DFT results

compound	space group	theory	result
BaNiF6 (barium nickel fluoride)	R-3m	r2SCAN+U	electric field gradient Vzz at Ba -2.79 ×10²¹ V/m²; asymmetry parameter of the electric field gradient at Ba 0.00; Ba quadrupolar coupling constant CQ (absolute value) 15.9 MHz; frequency of the uppermost Ba NQR line 7.97 MHz; electric field gradient Vzz at Ni 0.61 ×10²¹ V/m²; asymmetry parameter of the electric field gradient at Ni 0.00
Tl2NiO4 (thallium nickel oxide)	Ima2	r2SCAN+U	formation enthalpy -0.8 eV/atom
Ta2GaB (tantalum gallium boride)	P63/mmc	r2SCAN	electronic density of states at the Fermi level N(EF) 0.21 per eV per atom
Nb-Ru-Ga compound NbRuGa	P-62m	r2SCAN	electric field gradient Vzz at Nb 2.41 ×10²¹ V/m²; asymmetry parameter of the electric field gradient at Nb 0.87; Nb quadrupolar coupling constant CQ (absolute value) 18.6 MHz; frequency of the uppermost Nb NQR line 2.91 MHz; electric field gradient Vzz at Ga 6.90 ×10²¹ V/m²; asymmetry parameter of the electric field gradient at Ga 0.04